Ba2OTe (P4/nmm), Va(O) center; hybrid DFT (HSE06) (remark: further charges may be stable); (+2/+1) level relative to the valence band maximum: 1.64 eV; (+2/+1) level's depth below the conduction band minimum: 0.97 eV
Rb4Mg3H10 (Cmce), H(i) center; r2SCAN with HSE06 band edges; zero-phonon line energy E_ZPL for capture of a hole by the defect with charge -1: 2.49 eV; Franck-Condon shift dFC for capture of a hole by a center of charge -1: 1.91 eV
scandium vanadate (Cmcm), Va(V) center, growth conditions giving the lowest defect formation energy; r2SCAN with HSE06 band edges (remark: further charges may be stable); formation energy at the VBM for charge state -3: 15.21 eV; formation energy at the VBM for charge state -4: 20.71 eV; formation energy at the VBM for charge state -5: 24.69 eV
yttrium carbodiimide (C2/m), S(N) center, on the 4i (0.01, 0, 0.24) site; hybrid DFT (HSE06); (+1/-1) level relative to the valence band maximum: 2.50 eV; (+1/-1) level's depth below the conduction band minimum: 1.07 eV
AgGaS2 (Pna21), (010) surface, ending in S over AgGa; DFT (r2SCAN); direction-averaged surface stress (tensile positive): 0.3 N/m
YCr0.25P0.75O4 (I41/amd), random alloy; r2SCAN+U; ΔE_mix: 3.8 meV per atom; alloy interaction parameter: 0.121 eV per shared site; total spin moment per atom: 0.04 μ_B/atom; ρ: 4.27 g/cc; volume in excess of the Vegard's law prediction: 0.1 %
Sn0.619Zr0.381O2 (P4_2/mnm), random alloy; hybrid DFT (HSE06); calculated band gap including spin-orbit coupling: 3.95 eV; calculated bowing parameter b of the energy gap: -0.83 eV
BaIr2Si9 (C2/c), (010) surface, ending in half a plane of Si over Ba, from the bulk band edges; DFT (r2SCAN); electron affinity: 4.36 eV
AgBiF4 (P4/mmm), Sr(Ag) center; hybrid DFT (HSE06); (+1/0) level relative to the valence band maximum: 3.81 eV; (+1/0) level's depth below the conduction band minimum: 0.00 eV
Nd2BiN (P4/nmm), (110) slab, terminated by half a layer of Nd over NdBiN; r2SCAN+rVV10; E_surf: 0.92 J m-2
Mg2Pt3O8 (C2/m), Li on Mg's site, in equilibrium with the phases into which the crystal would decompose; r2SCAN with HSE06 band edges (remark: further charges may be stable); formation energy at the VBM for charge state 0: 1.00 eV; formation energy at the VBM for charge state -1: 1.62 eV
CFTSe (I-42m), (101) slab, terminated by half a layer of Sn over Se; DFT (r2SCAN); average surface formation energy: 0.51 J m-2; half the trace of the mean surface stress tensor (tensile positive): 0.5 N/m
Ne (Fm-3m), Ne migration by the vacancy mechanism, path: the easiest; r2SCAN+rVV10 on a learned potential's paths; migration barrier: 0.08 eV
potassium hexafluorogermanate (P6_3mc), (10-10) slab, terminated by half a layer of K over F; DFT (r2SCAN); E_surf: 0.28 J m-2
wurtzite-kesterite Ag2ZnSiS4, (010) slab, terminated by S over AgZnS; DFT (r2SCAN); E_surf: 0.28 J m-2
Na3Mn2SbO6 (C2/m), (131) slab, terminated by O over Na3Mn2SbO4, from the bulk band edges; r2SCAN+U; E_vac − E_VBM: 4.00 eV